## m-ZrO2, N_O-N_O associate, charge +2, spin 1, on the O site with 3 Zr at a mean 2.09 Å and the O site with 3 Zr at a mean 2.09 Å, about C1 symmetry, nucleus: Zr with 6 O at 2.08 to 2.26 Å and 1 N at 2.29 Å, 3.04 Å from the atom with the most spin
DFT-HSE06 results
remark: the ground state is unsure
quadrupole interaction constant eQV_zz/h for zirconium-91: -31.6 MHz
electric field gradient asymmetry parameter: 0.16
atomic spin population (Voronoi partitioning): 0.037 electrons
s-orbital spin population in the atom's PAW sphere: 0.009 electrons
p-orbital spin population in the atom's PAW sphere: 0.003 electrons
atomic d spin population ρ_d (PAW sphere): 0.022 electrons